DFT results

V27ON26 in P-6m2 (no spin) was studied in DFT-r2SCAN, where its mass per unit volume equals 6.35 g/cm3, its cohesive energy of the solid equals 6.07 eV per atom and its DOS(EF) equals 0.098 per eV per atom.
Within DFT-r2SCAN, Sc15Zr21B4C36 in P4mm is found to have a mass per unit volume of 5.24 g/cm3, an E_compound − E_competing phases of 38 meV atom⁻¹, a cohesive energy of the solid of 7.11 eV per atom and a DOS(EF) of 0.18 per eV per atom.
TlHfO(AsO4) in Pna21, No. 33 was studied in DFT-r2SCAN, where its mass per unit volume equals 6.76 g/cm3, its E_compound − E_competing phases equals -17 meV atom⁻¹ and its cohesive energy of the solid equals 5.43 eV per atom.
Within DFT-r2SCAN, Li2Zr3N4 (lithium zirconium nitride) in P-3m1, No. 164 is found to have a mass per unit volume of 4.70 g/cm3, a cohesive energy of the solid of 5.93 eV per atom and a DOS(EF) of 0.208 per eV per atom.
Within DFT-r2SCAN, intermetallic ScCuBe3Zn in P-6m2, No. 187 is found to have a mass per unit volume of 4.61 g/cm3, an E_compound − E_competing phases of 39 meV atom⁻¹, a cohesive energy of the solid of 3.68 eV per atom and a DOS(EF) of 0.34 per eV per atom.
Within r²SCAN+rVV10, Th2CF in R-3m, No. 166 is found to have a mass per unit volume of 11.40 g/cm3, an E_compound − E_competing phases of 54 meV atom⁻¹, a cohesive energy of the solid of 6.94 eV per atom and a DOS(EF) of 0.43 per eV per atom.
TlInTeO6 in P-421m was studied in r²SCAN+rVV10, where its mass per unit volume equals 7.85 g/cm3, its E_compound − E_competing phases equals 43 meV atom⁻¹ and its cohesive energy of the solid equals 4.03 eV per atom.
Experimentally, BaGe2 (I41/amd) has a density of 5.6 g/cm³ (alpha-ThSi2 type, high-pressure phase, measured density). ThSi2-type BaGe2 was studied in DFT-r2SCAN, where its mass per unit volume equals 5.55 g/cm3, its E_compound − E_competing phases equals 49 meV atom⁻¹, its cohesive energy of the solid equals 3.85 eV per atom and its DOS(EF) equals 0.37 per eV per atom.
Within DFT-r2SCAN, Ag3SbO4 in P2/c, No. 13 is found to have a mass per unit volume of 7.62 g/cm3, an E_compound − E_competing phases of 9 meV atom⁻¹ and a cohesive energy of the solid of 3.58 eV per atom.
PbGeO4 in I41/a, No. 88 was studied in r²SCAN+rVV10, where its mass per unit volume equals 8.52 g/cm3, its E_compound − E_competing phases equals 74 meV atom⁻¹ and its cohesive energy of the solid equals 4.50 eV per atom.
TaMoC2 (tantalum molybdenum carbide) in P4/mmm, No. 123 was studied in DFT-r2SCAN, where its mass per unit volume equals 11.62 g/cm3, its cohesive energy of the solid equals 7.46 eV per atom and its DOS(EF) equals 0.444 per eV per atom.
Within DFT-r2SCAN, Hf2ZrCN2 in P4/nmm is found to have a mass per unit volume of 11.21 g/cm3, an E_compound − E_competing phases of 17 meV atom⁻¹, a cohesive energy of the solid of 7.61 eV per atom and a DOS(EF) of 0.24 per eV per atom.